MgPtBe2 (Cmcm) was studied in DFT-PBEsol, where its density equals 7.13 g/cm³, its energy above competing phases equals 195 meV/atom and its states at Fermi level equals 0.24 per eV per atom.
Mg2ZnS3 (Cmc21) was studied in r2SCAN, for one domain at 0 K, where its size of the longitudinal piezoelectric coefficient d along c equals 8.0 pC/N.
Within r2SCAN+U, BaMoO4 (P2_1/c) (temperature: 300, grain: 10) is found to have a lattice thermal conductivity in its best direction at 300 K by the Boltzmann equation in r2SCAN+U of 1.33 W/(m K), a mean lattice thermal conductivity with one isotope of each element at 300 K by the Boltzmann equation in r2SCAN+U of 1.01 W/(m K), a share of the heat-carrying phonons' scattering that is by four-phonon collisions at 300 K by the Boltzmann equation in r2SCAN+U of 23.3 %, a free path beyond which half of the heat is carried at 300 K by the Boltzmann equation in r2SCAN+U of 9.4 nm, a lattice thermal conductivity along a at 300 K by the Boltzmann equation in r2SCAN+U of 0.79 W/(m K) and a lattice thermal conductivity along b at 300 K by the Boltzmann equation in r2SCAN+U of 1.33 W/(m K).
Within hybrid DFT (HSE06), Tl3InTeSe3 (Cm) is found to have a calculated least direct gap of 1.04 eV.
LiMg2AlS4 (I-42m) was studied in DFT (r2SCAN), where its shear modulus equals 22 GPa and its Young's modulus equals 59 GPa.
RbCdInSe3 (C2/c) was studied in r2SCAN+rVV10, where its bulk modulus equals 30 GPa.
the spinel Mg2GeO4(310) surface was studied in DFT (r2SCAN), where its surface energy equals 2.0 J/m2.
Within DFT (r2SCAN), the PaB12(21-30) surface (P6_3/mmc) is found to have a surface energy of 2.5 J/m2.
Within isotropic Eliashberg theory in r2SCAN, LiMg2Nb3B12 (P6/mmm) (spin-orbit: if heavy) is found to have a superconducting temperature by isotropic Eliashberg theory in r2SCAN, with any correction for spin-orbit coupling of 0.3 K.
Within phonons alone in r2SCAN, at 300 K, NiCuAl3 (P-3m1) is found to have a mean free path of electrons at 300 K in r2SCAN, with any correction for spin-orbit coupling of 30.7 nm and a phonon-limited resistivity at 300 K in r2SCAN, with any correction for spin-orbit coupling of 5.42 μΩ cm.
YMg5Al9C10 (Cm) was studied in r2SCANh, where its electronic permittivity equals 7.59, its lowest optical vibration at Γ equals 133 cm⁻¹ and its highest vibration at Γ, with the longitudinal shift equals 821 cm⁻¹.
the KGa3Al2SnP6(11-20) surface (P3m1) was studied in DFT (r2SCAN), where its surface energy equals 0.9 J/m2.